DFT results

compound & case & theory & H–Br distance (bond formed in the reaction) [Å] & H-Br Mayer bond order (bond formed by the reaction) \\
\hline
the reactant complex of the gas-phase protolysis MoBr4 + HN(CH3)2 → Mo(N(CH3)2)Br3 + HBr & triplet & ωB97X-D3(BJ) & 3.05 & 0.00 \\